First-principles data

Formula & Symmetry & Case & Functional & Remark & Result & measured \\
\hline
2H-AlN & - & C-Ti pair (C$_{\mathrm{N}}$–Ti$_{\mathrm{Al}}$), global-minimum configuration found for each charge state & r2SCAN & its two charges lie on unlike sites or axes; not checked against measurements & transition level above valence band (0/-1) 4.31 eV; pressure coefficient of the transition level's height above the valence band (0/-1) 17 meV/GPa; pressure coefficient of the transition level's depth below the conduction band (0/-1) 25 meV/GPa & - \\
N_O in low-density a-InGaZnO$_{4}$ (5.24 g/cm³) & - & O site with Ga–O = 1.82 Å and In–O = 2.15, 2.19 Å before defect formation & HSE06 & a learned potential made the glass; not checked against measurements, and a related check on crystals missed; one site in one model & transition level above valence band (+1/-1) 1.63 eV & - \\
monoclinic ZrO$_{2}$ & P2$_{1}$/c & Ga at the Zr position (Ga$_{\mathrm{Zr}}$) & DD-RSH-CAM & a charge may not be stable; this method missed its lab check & transition level above valence band (-1/-3) 5.99 eV; transition level below conduction band (-1/-3) 0.29 eV & - \\
monoclinic HfO2 & P21/c & Br on O's site, on the O site with 3 Hf neighbours at a mean 2.08 Å, net spin 0 μB at charge +3 and 1 μB at charge +2 & HISS & it has rearranged away from the named sites; one charge is never the lowest (negative U); this method missed its lab check & transition level above valence band (+3/+2) 1.60 eV; transition level below conduction band (+3/+2) 4.97 eV & - \\
an adatom of Os on free-standing monolayer 2H-MoTe2 & - & - & HSE06 & the same atoms are lower as another defect; such values missed their lab check & transition level above valence band (+1/0) 0.27 eV; transition level below conduction band (+1/0) 1.30 eV; transition level relative to the vacuum level (+1/0) -4.95 eV; transition level above valence band (0/-1) 1.34 eV; transition level below conduction band (0/-1) 0.23 eV; transition level relative to the vacuum level (0/-1) -3.87 eV & - \\
wurtzite GaN & P63mc & Sb on N's site, net spin 2 μB at charge +2 and 1 μB at charge +1 & DD-r2SCAN & the spin is unsure & transition level above valence band (+2/+1) 0.75 eV; transition level below conduction band (+2/+1) 2.94 eV & - \\
low quartz (SiO$_{2}$) & - & Ag at an interstitial site (Ag$_{\mathrm{i}}$) & HSE06 & a lower state may be missing; less sure for a partly filled d or f shell; a charge may not be stable; the carriers may be the host's own; the host's gap may be too narrow; this method missed its lab check & transition level above valence band (+2/+1) 0.25 eV; transition level below conduction band (+2/+1) 7.57 eV & - \\
diamond cubic Si & Fd-3m & interstitial Al, net spin 1 μB at charge +2 and 0 μB at charge +1 & HISS & this method missed its lab check & transition level above valence band (+2/+1) 0.41 eV; transition level below conduction band (+2/+1) 1.01 eV & Si (Fd-3m): defect level above the valence band = 0.17 eV (for Al, interstitial Al, double donor, second donor level (+/++)), defect level above the valence band = 0.17 eV (for Al, interstitial Al, tetrahedral site, double donor (+/++), approximate, DLTS and EPR) \\